Calculated properties

We ran r²SCAN on ordered MgIn0.75Ga0.25 [P4/mmm] and found that its density of states within about 0.2 eV of the Fermi level is 0.340 states/eV per atom.

When MnNi2 [Fd-3m] is calculated with OFR2 (remark: not the ground state), the density of states within about 0.2 eV of the Fermi level is 0.881 states/eV per atom, the spin polarisation near the Fermi level is -58.39 % and the largest spin moment on one atom is 3.771 μB.

We ran N12 on Ni6GeAs [P4/mmm] (on the lattice of Ni6SnAs) and found that its density of states within about 0.2 eV of the Fermi level is 0.648 states/eV per atom.

We ran LDA on Hf4RhIn [P4/mmm] and found that its density of states within about 0.2 eV of the Fermi level is 0.681 states/eV per atom.

We ran HISS on Mg3Rh2PtIn3 [P-62m] and found that its density of states within about 0.2 eV of the Fermi level is 0.315 states/eV per atom.

We ran PBEsol on Pd4AuSn [C2/m] and found that its density of states within about 0.2 eV of the Fermi level is 0.425 states/eV per atom.

We ran HISS on HfTaTi2N4 [Cmmm] (remark: doubtful: the k-mesh, or the interpolation on it, may be too coarse) and found that its density of states within about 0.2 eV of the Fermi level is 0.371 states/eV per atom.

We ran HSE06 on Ta3V [Cmcm] and found that its density of states within about 0.2 eV of the Fermi level is 1.157 states/eV per atom.